Calculated properties

| crystal | space group | theory | result |
|---|---|---|---|
| LiPr2OsO6 | P21/c | r2SCAN shifted to the HSE06 gap | 589 nm refractive index for polarization 5° off the c-axis 2.27; refractive index for 589 nm light polarised at an angle of 37° to the a-axis 2.31; refractive index at 589 nm in a direction 19° from the b axis 2.39 |
| Na2HfSeS2 | C2/m, monoclinic | r2SCAN shifted to the HSE06 gap | 589 nm refractive index for polarization 7° off the c-axis 2.43; n (E ∥ b, λ = 589 nm) 2.61; 589 nm index of refraction with vibration direction approximately normal to (100) 2.61 |
| potassium calcium manganese chloride KCaMnCl5 | C2/c, monoclinic | r2SCAN+U+rVV10 shifted to the HSE06 gap | 589 nm index of refraction with vibration direction approximately normal to (100) 1.64; n (E ∥ b, λ = 589 nm) 1.65; 589 nm refractive index for polarization 6° off the c-axis 1.66 |
| T-YNbO4 | - | r2SCAN shifted to the HSE06 gap | real part of the refractive index at 589 nm with the electric field perpendicular to c 2.15; c-axis refractive index at 589 nm 2.07 |
| BaHfSe3 | Cmcm | r2SCAN+rVV10 shifted to the HSE06 gap | n (E ∥ a, λ = 589 nm) 3.68; n (E ∥ b, λ = 589 nm) 3.05; c-axis refractive index at 589 nm 3.34 |
| rubidium copper gallium chloride RbCuGa2Cl8 | P-3, trigonal | r2SCAN+rVV10 shifted to the HSE06 gap | real part of the refractive index at 589 nm with the electric field perpendicular to c 1.81; c-axis refractive index at 589 nm 1.79 |
| zirconium tin fluoride ZrSn2F8 | C2/m, monoclinic | r2SCAN+rVV10 shifted to the HSE06 gap | 589 nm refractive index for polarization 4° off the c-axis 1.85; n (E ∥ b, λ = 589 nm) 1.86; 589 nm index of refraction with vibration direction approximately normal to (100) 1.88 |
| Pd2OCl2 | I41/amd | r2SCAN shifted to the HSE06 gap | real part of the refractive index at 589 nm with the electric field perpendicular to c 2.42; c-axis refractive index at 589 nm 2.69 |